First-principles data

| compound | symmetry | functional | result | experiment |
|---|---|---|---|---|
| Ag2PdH2 | I4/mmm | PBEsol | density ρ 9.849 g cm⁻³; mean NN distance 1.848 Å; lattice constant a 3.146 Å; lattice parameter c 11.05 Å; average distance from the Ag site to its 5 nearest neighbors 2.190 Å | - |
| tetragonal barium hafnium vanadium oxide Ba₂HfVO₆ | P4/mmm, tetragonal | PBE | density ρ 7.338 g cm⁻³; mean NN distance 2.175 Å; lattice constant a 5.753 Å; lattice parameter c 4.104 Å; average distance from the Hf site to its 6 nearest neighbors 2.084 Å | - |
| KLaTi2O6 | P4/mmm | r²SCAN | density ρ 5.133 g cm⁻³; mean NN distance 2.101 Å; lattice constant a 3.906 Å; lattice parameter c 7.839 Å; average distance from the K site to its 12 nearest neighbors 2.841 Å | - |
| cubic barium titanium sulfide BaTiS₃ | Pm3̄m, cubic | PBEsol | density ρ 4.316 g cm⁻³; mean NN distance 2.580 Å; lattice constant a 4.766 Å; minimum distance from Ti to any other atom 2.383 Å | - |
| tetragonal Al₃PAs₂ | I4̄m2, tetragonal | PBE | density ρ 3.204 g cm⁻³; mean NN distance 2.439 Å; lattice constant a 4.001 Å; lattice parameter c 16.95 Å; average distance from the Al site to its 4 nearest neighbors 2.449 Å | - |
| hexagonal molybdenum zirconium telluride MoZrTe₄ | P6̄m2, hexagonal | rev-vdW-DF2 | density ρ 7.012 g cm⁻³; mean NN distance 2.823 Å; lattice constant a 3.699 Å; lattice parameter c 13.94 Å; average distance from the Zr site to its 6 nearest neighbors 2.883 Å | - |
| tetragonal tin hafnium germanide SnHf₂Ge₃ | I4̄m2, tetragonal | PBE | density ρ 6.606 g cm⁻³; mean NN distance 2.647 Å; lattice constant a 4.460 Å; average distance from the Hf site to its 4 nearest neighbors 2.636 Å | - |
| tetragonal CsRbPdHgI₆ | P4/nmm, tetragonal | PBE | density ρ 4.791 g cm⁻³; mean NN distance 2.992 Å; lattice constant a 8.637 Å; lattice parameter c 11.96 Å | - |
| trigonal RuNiCu intermetallic | P3m1, trigonal | PBE | density ρ 9.945 g cm⁻³; mean NN distance 2.537 Å; lattice constant a 2.612 Å; lattice parameter c 6.311 Å; average distance from the Ru site to its 12 nearest neighbors 2.610 Å | - |
| hexagonal TlGaSSe | P6̄m2, hexagonal | PBE+D3(BJ) | density ρ 6.151 g cm⁻³; mean NN distance 2.535 Å; lattice constant a 3.884 Å; lattice parameter c 15.92 Å; average distance from the Tl site to its 4 nearest neighbors 2.655 Å | - |
| hexagonal rubidium cadmium chloride RbCdCl₃ | P6₃mc, hexagonal | r²SCAN | density ρ 3.482 g cm⁻³; mean NN distance 2.829 Å; lattice constant a 7.200 Å; lattice parameter c 6.463 Å; average distance from the Cl site to its 2 nearest neighbors 2.637 Å | - |
| HgSe | P63/mmc | PBE+D3(BJ) | density ρ 9.786 g cm⁻³; mean NN distance 2.876 Å; lattice constant a 3.981 Å; lattice parameter c 6.913 Å; minimum distance from Hg to any other atom 2.876 Å | HgSe (sphalerite, F-43m): density 8.25 g/cm³ |